clean Cu(111) surface, C atom (bonded to O and Co, and to Cu of the surface; one of 2 alike) of intact adsorbed CoCp(CO)2, coverage 1.14 per nm² by r2SCAN+rVV10 → r(C-O) 1.17 Å, r(C-Co) 1.81 Å, distance from adsorbate C to the bonded surface Cu atom 2.03 Å, height along the surface normal, measured from the adsorbate-free slab's topmost heavy atom 2.1 Å
gas-phase reaction Zr(tBu)Cl3 → ZrHCl3 + Me2C=CH2 by CCSD(T)//PBE0-D3(BJ) (remark: not checked against measurements) → 298 K reaction enthalpy 120.8 kJ/mol
single gas-phase pair of neutral P and Rb atoms, lowest electronic state found, relative to the separate atoms by scalar-relativistic r2SCAN (remark: not checked against measurements) → V(r = 1.8 Å) 4.687 eV, V(r = 2 Å) 2.229 eV, V(r = 2.2 Å) 0.949 eV, V(r = 2.4 Å) -0.228 eV, V(r = 2.6 Å) -0.829 eV
gas-phase dissociative electron attachment e⁻ + Rh(dmae)2 → Rh(dmae)⁻ + dmae, dmae: 2-dimethylaminoethoxo by r2SCAN-D4//ωB97X-D3(BJ) (remark: not checked against measurements; a ground state's spin is unsure) → Eth (thermochemical, 0 K) 4.21 eV
substitutional N at the O site in a-InGaZnO with In:Ga:Zn = 1:3:2, at an O site originally bonded to Ga at 1.86 Å, Ga at 1.87 Å, Ga at 2.19 Å, In at 2.30 Å, Fermi level at the conduction band minimum, against ½N2 and ½O2 by r2SCAN meta-GGA (remark: a learned potential made the glass; not checked against measurements, and a related check on crystals missed; a single hole may be bound too weakly; one site in one model) → defect formation energy E^f[X^q] for q = 0 4.84 eV
substitutional Ti at the Si site 1.9 Å below the Co/Si-terminated CoSi₂(110) surface by r2SCAN+rVV10 on rescaled rev-vdW-DF2 geometries (remark: the same calculation in rev-vdW-DF2 missed its lab check on pure metals) → E_sub (Ti replacing Si, solid Ti and Si as references) -0.27 eV, segregation energy ΔE_seg referenced to a like site 3.8 Å beneath the surface (negative values favour this site) -0.11 eV
wurtzite-structure AlN with 8.33% of its cation sites occupied by B, (0001) film at 0% biaxial strain, one quasi-random Al44B4N48 cell, uniform polarization reversal through the layered hexagonal structure by r2SCAN+rVV10 → spontaneous polarization Ps (half the switched charge along c) 138.9 μC cm⁻², mean anion–cation relative displacement 1.162 Å, Z* of an anion averaged over its travel -2.97 e
the gas-phase dissociative electron attachment e⁻ + Zn(tBu)2 → Zn(tBu) + tBu⁻ by r2SCAN-D4//ωB97X-D3(BJ) (remark: not checked against measurements) → Eth (thermochemical, 0 K) 2.31 eV
a single Rh adatom on Si(111), with one H on each top Si atom by transition-state theory on rev-vdW-DF2 with r2SCAN+rVV10's prefactor (remark: the same calculation in r2SCAN+rVV10 missed its lab check on barriers; it lies within the top layers, so is no ordinary adatom) → adatom hop rate per path along the easy diffusion direction at 25 °C 3.5e-08 s⁻¹, adatom hop rate per path along the easy diffusion direction at 100 °C 0.00038 s⁻¹, adatom hop rate per path along the easy diffusion direction at 250 °C 16 s⁻¹, adatom hop rate per path along the easy diffusion direction at 400 °C 5700 s⁻¹
HfSiO4 in I41/amd, Si on Hf's site, charge -2, atom: Si with 4 O at 1.89 to 2.44 Å, part of the defect by PBEsol ΔSCF on r2SCAN geometries (remark: such values missed their lab check; the frozen core may make Si's shifts 10 to 20% too large) → Si 2p core-level shift relative to the perfect crystal -1.42 eV
the gas-phase dissociative electron attachment e⁻ + Si(OH)2 → Si(OH)⁻ + OH by CCSD(T)//ωB97X-D3(BJ) (remark: not checked against measurements) → Eth (thermochemical, 0 K) 4.96 eV
amorphous Si₃N₄ with surface densities of 4.3 NH₂ and 4.3 NH per nm², reaction [C5H7O2]* + Mo(PhEt)2 → [C5H7O2]Mo(PhEt)* + PhEt (Mo(PhEt)2 = bis(ethylbenzene)molybdenum) at a full inhibitor layer of acetylacetone (enol) (bound by Hacac + NH2* → C5H7O2* + NH3; 3.4 per nm²), less one molecule per cell,, 1.16 nm² cell by optB88-vdW//r2SCAN+rVV10 (remark: not checked against measurements; from a constrained structure, not a true saddle; its edge-sharing tetrahedra may be unusually reactive; one patch of a glass that a learned potential made; the slab has a lower form; the top may be a constrained point on the way into the layer) → apparent barrier (transition state vs. separated reactants) 0.05 eV